Simulation summary

CdLiPTe$_{4}$ [I$\bar{4}$] by DFT-PBEsol -> electron effective mass 0.69 electron masses
Ge$_{5}$Si$_{2}$C [Cmm2] by DFT-HSE06 -> volume 18.8 Å³ per atom